Crystal	Symmetry	Case	Functional	Remark	Result
first intermediate in the aqueous cleavage of the Si-N bond of Si(NH2)2F-NHSiH3 (a cluster model of silicon nitride) by water	-	2 further explicit waters, in pure water, associative path; at this point: adduct	ωB97M-V/SMD//B3LYP-D4	-	Wiberg bond index of the Si–N bond to the leaving group 0.74; IAO charge on the central Si atom 1.80 e; IAO charge on the leaving N -1.19 e; Wiberg index of the Si–O bond just formed 0.30
Ti + Kr system (two neutral atoms in free space)	-	lowest-lying state found, measured from the free-atom dissociation limit	scalar-relativistic LDA	not checked against measurements	E_int at R = 2 Å 1.964 eV; E_int at R = 2.2 Å 0.654 eV; E_int at R = 2.4 Å 0.081 eV; E_int at R = 2.6 Å -0.122 eV; E_int at R = 2.8 Å -0.174 eV; E_int at R = 3 Å -0.170 eV
α-quartz SiO2	P3_221	Cu interstitial, M_tot = 0 μ_B at q = +1, M_tot = 1 μ_B at q = 0	DD-r2SCAN	one charge is never the lowest (negative U); one vibration describes it poorly; from an extrapolated curve; such values missed their lab check	S_HR in charge state 0, from the geometry of charge state +1 84
formation of OH* and Cl* from HCl* and O* on the Si-terminated PtSi (011) facet in the b < a < c cell setting	-	-	rev-vdW-DF2	not checked against measurements; the surface itself rearranges	reaction energy for separately adsorbed reactants and products -2.36 eV
Pt in place of one Ru atom 3.9 Å below the stepped Ru(10-15) surface	-	-	rev-vdW-DF2	-	perpendicular height of platinum measured from the outermost atoms of the clean surface -3.87 Å; Pt offset from the lattice site 0.01 Å; nearest Pt–Ru separation 2.67 Å; net Bader charge of Pt -0.48 e; largest atomic displacement in the host lattice 0.06 Å
a-InGaZnO4 model prepared by cooling at 270 K/ps	-	O atom (bonded to 1 Ga and 2 Zn; 3.31 Å from the defect) at an O vacancy (charge +2; the missing O was bonded to 1 Ga and 2 Zn; nearest metals Ga at 2.0 Å, Ga at 3.0 Å, Zn at 3.0 Å, Zn at 3.0 Å and Ga at 3.1 Å)	DFT-r2SCAN	such values missed their lab check; a learned potential made the glass; includes a lasting rearrangement of the glass	NQCC C_Q for ¹⁷O 5.80 MHz; η_Q 0.39
first transition state in the aqueous cleavage of the Sn-O bond of Sn(OH)3-OIn(OH)2(H2O) (a cluster model of an oxide of In, Ga, Zn or Sn, such as IGZO or ITO) by HF	-	3 further explicit waters, etchant at 1 mol/L, a path on which the metal first binds the new group; at this point: Sn-F forms	B3LYP-D4/C-PCM	-	length of the Sn–O bond to the leaving group 2.109 Å; magnitude of the imaginary frequency ν‡ 78 cm^-1; tin–fluorine separation along the forming bond 3.067 Å; bond angle between the attacking and departing groups 85 °
[SiO(C6H4O2)(OH)2]²⁻(aq)	-	tetrahedral, singlet, ligand bound by 1 phenolic O; ligand, in any protonation state: catecholate	B3LYP-D4/C-PCM with no outer waters	-	length of the O–H bond to the most positive H atom 0.968 Å; vibrational ZPE 311.0 kJ mol⁻¹; number of atoms coordinated to Si 4
the gas-phase reaction InMe2Br → InMeBr + Me	-	-	ωB97M-V//PBE0-D3(BJ)	not checked against measurements	bond dissociation enthalpy at 298 K 264.0 kJ mol⁻¹; Gibbs free energy change of the reaction at 298 K and 1 bar 218 kJ mol⁻¹; Gibbs free energy change of the reaction at 500 K and 1 bar 184 kJ mol⁻¹; Gibbs free energy change of the reaction at 700 K and 1 bar 151 kJ mol⁻¹
interstitial H near the interfaces of the ZrO2/SiO2 stack on Si(001)	-	6.5 Å into the Si from interface 1, the upper (001) face of Si against SiO2, bonded to 2 Si at charge +1, bonded to 1 Si at charge -1, Fermi level at the VBM of Si, against H2 molecules	HISS	one site in one model; not checked against measurements	E^f (q = 0) 1.82 eV; E^f (q = -1) 2.80 eV
reaction Ir(EtCp)(cod)* → Ir(cyclo[CCH2CH2CHCHCH2CH2CH])(EtCp)* + H* on Ir(111)	-	cod: 1,5-cyclooctadiene	harmonic transition-state theory on RPBE//rev-vdW-DF2	the reactant is unbound in this method, so this means little	log10 k_f(200 °C) in s⁻¹ 3.6; log10 k_f(300 °C) in s⁻¹ 5.2; log10 k_f(400 °C) in s⁻¹ 6.4
bare Cu(111) surface	-	reaction MoCl5 → MoCl4* + Cl* at a full inhibitor layer of butylphosphonic acid (bound by BuPO3H2 → PC4H10O3* + ½ H2; 5.4 per nm²), 1.48 nm² supercell, gas pressure 10 Pa	transition-state theory on r2SCAN+rVV10	not checked against measurements; a higher saddle may lie on the way; a lower path may exist; from a constrained structure, not a true saddle; the adsorbed precursor is ionized, so this holds only at about one per cell; the inhibitors move aside, over an unknown barrier; the product can fall back, so it assumes a further step that takes 1 s; the top may be a constrained point on the way into the layer; with estimated vibrations	log10 of the net turnover frequency in s⁻¹ at 250 °C, neglecting competing reactions -24.3; log10 of the net turnover frequency in s⁻¹ at 400 °C, neglecting competing reactions -21.9; log10 of the net turnover frequency in s⁻¹ at 550 °C, neglecting competing reactions -20.3
H-capped silicon (100)-(2×1) surface, one H on each atom of the dimers	-	reaction [C4H9O3P]H* + HfCl4 → [C4H9O3P]HfCl3* + HCl at a full inhibitor layer of butylphosphonic acid (bound by BuPO3H2 + H* → PC4H10O3* + H2; 5.1 per nm²), 1.18 nm² of surface per supercell	optB88-vdW//r2SCAN+rVV10	not checked against measurements; a chelated product may be lower	reaction energy to the fully separated products, referenced to the separated reactants 1.92 eV
monoclinic HfO2	P21/c	interstitial Li, charge +1	DFT-PBEsol	-	distance between Li and its nearest O neighbour 1.81 Å; bond-stretching force constant k between Li and its nearest O neighbor 4.4 eV/Å²; Li–O distance to the 2nd nearest O atom 1.86 Å; radial Li–O force constant k_r (2nd closest neighbouring O atom) 3.1 eV/Å²; distance between Li and its 3rd closest O neighbor 2.05 Å; Li–O bond-stretching force constant k (3rd closest O atom) 0.3 eV/Å²
(111) facet of SrF2	-	reaction Sr* + F* + Hacac(g) → Sr(acac)* + HF(g) at a top Sr atom (originally bonded to 7 F), periodic surface cell, 1.29 nm² in area	rev-vdW-DF2//r2SCAN+rVV10	not checked against measurements	ligand uptake energy (negative = exothermic) 0.54 eV
gaseous ZrCl2(NMe2)⁺	-	singlet, cation of: dichloro(dimethylamido)zirconium	ωB97X-D3(BJ)	-	Zr(center)–Cl(ligand) distance 2.289 Å; interatomic distance d(Zr-N) 1.929 Å; Cl-Zr-Cl bond angle 118 °; ∠Cl–Zr–N 112 °
Si0.5Ge0.5(100) 2×1 with a single F bonded to each dimer atom	-	etch step (*Si)2(*SiF)GeF + F(g) → (*Si)2GeF2 + *SiF• (F• breaking the Ge-Si dimer bond, from the Ge side), site with one Ge atom initially bonded to one F (1.74 Å) and three Si (2.40, 2.41, 2.46 Å), 1.22 nm² surface cell	RPBE//r2SCAN+rVV10	not checked against measurements; one random arrangement of the alloy	E(product) − E(separated reactants) -2.80 eV
surface reaction chain-C6(ads) → CCCC(ads) + C2(ads) on the (111) surface of Al3Sc terminated by Al and Sc	-	chain-C6: a chain of bare carbon atoms	rev-vdW-DF2	this method missed its lab check	activation energy from the adsorbed reactant 1.27 eV
As2Se3	C2/m	Ta interstitial, at the chemical-potential limit giving the lowest formation energy, Δμ(Ta) = -2.43 eV (elemental reference)	r2SCAN+rVV10 with HSE06 band edges	a lower state may be missing; the guest may have taken a host atom's site; not checked against measurements	formation energy E_f of the defect with charge +3 for a Fermi level at the top of the valence band 0.55 eV
wurtzite ZnO with Mg on 33.3% of the cation sites	-	(0001) film at -2% biaxial strain, one quasi-random Zn32Mg16O48 cell, single domain	DFT (LDA)	not checked against measurements	elastic modulus C11 219 GPa; elastic modulus C12 137 GPa; elastic modulus C13 121 GPa; elastic modulus C33 254 GPa; elastic modulus C44 36 GPa
B(OH)F-OSi(OH)3 + HF + H3O⁺ reaction in water (B-O cleavage, borosilicate glass cluster model)	-	associative route in 1 M pre-associated etchant with 3 extra explicit solvent waters, an alternative to the lowest-lying route located	ωB97M-V/SMD//B3LYP-D4	this method missed its lab check; rough, as a constrained structure stands in for a saddle	effective activation Gibbs energy at 25 °C (maximum rise above the lowest preceding minimum, reactants included) 46.8 kJ mol⁻¹
the reaction AlH3(N(CH3)3)(g) + 1/2 [RhCl(CO)2]2(g) → Rh(s) + AlCl(g) + N(CH3)3(g) + 2 CO(g) + 3/2 H2(g)	-	-	r2SCAN+rVV10//rev-vdW-DF2	this method missed its lab check, putting depositions too far uphill	reaction energy without zero-point or thermal corrections 2.55 eV; ΔG at 200 °C with each gas at 1 bar -0.26 eV; ΔG at 300 °C with each gas at 1 bar -0.80 eV; ΔG at 400 °C with each gas at 1 bar -1.33 eV
TiSi	Pnma	off-center P on Ti's site	DFT-PBEsol	not checked against measurements	defect formation energy relative to the lowest-energy P site at the Ti-rich limit where a native defect becomes spontaneous 6.83 eV; defect formation energy relative to the lowest-energy P site at the Si-rich limit where a native defect becomes spontaneous 0.16 eV; formation energy relative to the most stable P site, at the midpoint of the chemical potential range 3.49 eV
gas-phase dissociative ionization e⁻ + SnCl2(NEt2) → SnCl2⁺ + NEt2 + 2 e⁻	-	-	r2SCAN-D4//ωB97X-D3(BJ)	not checked against measurements	thermochemical threshold at 0 K 10.90 eV